When a defect pair of the O vacancy and the H interstitial (V_O–H_i) in α-quartz silica (charge state -1) is calculated with r2SCAN (remark: such values missed their lab check), the initial-state chemical shift of the oxygen 1s binding energy for one atom 3.2 Å from the centre of the defect, referenced to the perfect lattice is -1.07 eV, the initial-state chemical shift of the oxygen 1s binding energy for one atom 3.3 Å from the centre of the defect, referenced to the perfect lattice is -1.15 eV and the initial-state chemical shift of the oxygen 1s binding energy for one atom 3.5 Å from the centre of the defect, referenced to the perfect lattice is -0.85 eV.